bixbyite indium(III) oxide (space group Ia3̄), vacant In site, on In bonded to 6 O at 2.19 Å on average, magnetization 1 μB per cell at charge 0 and 0 μB per cell at charge -1 / HISS (remark: one charge is never the lowest (negative U); such values missed their lab check) / vertical photoionization energy for electron emission from charge state -1: 2.53 eV
bare Ru(0001) slab, reaction Ru(cymene)(chd) → C16H21Ru* + H* (by C-H scission; Ru(cymene)(chd) = (1,3-cyclohexadiene)(p-cymene)ruthenium) at a full inhibitor layer of bis(dimethylamino)dimethylsilane (bound by SiMe2(NMe2)2 → SiC6H17N2* + ½ H2; 1.9 per nm²), less one molecule per cell,, surface cell area 1.57 nm², p = 10 Pa / transition-state theory on optB88-vdW//r2SCAN+rVV10 (remark: not checked against measurements; a spectator ligand has slipped on or left its metal; assumes that the H is carried off; from a constrained structure, not a true saddle; the top may be a constrained point on the way into the layer; with estimated vibrations) / log10 of net reaction events per site per second at 150 °C, disregarding competing reactions: -2.5 / log10 of net reaction events per site per second at 250 °C, disregarding competing reactions: -0.2 / log10 of net reaction events per site per second at 350 °C, disregarding competing reactions: -0.4
gaseous W(NH3), name: amminetungsten / ωB97M-V//ωB97X-D3(BJ) / W 6s character of the excess-electron orbital in the fragmented anion: 89 % / proportion of the fragmented anion's extra-electron orbital not accounted for by shells occupied in the isolated atoms: 9 % / ⟨r²⟩^(1/2) of the extra electron's orbital in the dissociated anion: 2.5 Å
Ta adatom on Cu(111) / transition-state theory on r2SCAN+rVV10 (remark: this method missed its lab check on barriers; only a scale, as the barrier is under 3 kT) / k_hop per path along the easiest direction (T = 25 °C): 5.9e+11 s⁻¹ / k_hop per path along the easiest direction (T = 100 °C): 7.3e+11 s⁻¹ / k_hop per path along the easiest direction (T = 250 °C): 9.3e+11 s⁻¹ / k_hop per path along the easiest direction (T = 400 °C): 1.1e+12 s⁻¹
clean (110) surface of RuAl, surface Al atom (bonded to 6 Ru and 3 Al, and to O of the adsorbate; level with the adsorbate-free surface's top heavy atom; one of 2 alike) beside reacted SiMe3(OMe) (split into C3H9OSi (on Al and Ru) and CH3 (on Al and Ru)), surface concentration Γ = 1.00 nm⁻² / r2SCAN ΔSCF on r2SCAN+rVV10 geometries (remark: its lab check passed, but had no case like this; its calibration, in a metal, may not carry over; other products may be lower) / Al 2p3/2 binding energy (referenced to the Fermi level, calibrated to one measured line): 72.24 eV
amorphous Ga-Zn oxide (Ga:Zn = 2:1), O atom (bonded to 3 Zn; to 1 Ga and 3 Zn without the defect; 2.87 Å from the defect) at an O vacancy holding one H (charge -1; as H on metal; the missing O was bonded to 2 Ga and 2 Zn; nearest metals Ga at 1.1 Å, Ga at 1.7 Å, Zn at 2.5 Å, Ga at 3.2 Å and Zn at 3.4 Å) / r2SCAN meta-GGA (remark: not checked against measurements; a learned potential made the glass; metals trap two of the electrons, and in HSE06 such forms are almost never as stable as charge +1; includes a lasting rearrangement of the glass; without the cell's charged background, about 0.2 eV higher per unit of positive charge; with the core hole its sign may differ) / initial-state contribution to the O 1s binding energy shift from the average over O atoms in the defect-free film: -1.18 eV / change in the atom's initial-state O 1s binding energy on introducing the defect: -0.56 eV
ZrO₂(001) (monoclinic, hydroxylated, bridging OH at 7.5 nm⁻²), surface Zr atom (bonded to 6 O; 1.2 Å below the surface's top heavy atom; one of 4 alike) / PBEsol ΔSCF on r2SCAN+rVV10 geometries (remark: its lab check passed, but had no case like this; less sure for a transition metal in a compound) / Zr 3d5/2 binding energy shift relative to the substrate peak: -0.01 eV
HF-treated amorphous InGaZnO₄ (bare before treatment, 12.0 HF/nm² adsorbed), surface area of 1.16 nm² per cell / rev-vdW-DF2//r2SCAN+rVV10 (remark: a rebuilt layer, which a real surface needn't reach; one patch of a glass that a learned potential made) / ΔV_vac relative to the unmodified surface, referenced to the bulk-like potential in the slab interior: 0.86 eV